{"compound": "isolated slab with 6 metal-atom layers built from bulk P42/nmc HfO2 in the (001) orientation", "system": "reference cell for hkl: 3.6 × 3.6 × 5.2 Å, adsorbate loading per face: 1 HCl per 25 Å²", "method": "r2SCAN+rVV10", "remark": "not checked against measurements; the film left that phase as it relaxed, and what it became depends on the search", "avg. cation Bader charge, cation layer no. 1 from surface, avg. of both faces [e]": 2.60, "avg. cation Bader charge, cation layer no. 2 from surface, avg. of both faces [e]": 2.64, "avg. cation Bader charge, cation layer no. 3 from surface, avg. of both faces [e]": 2.65}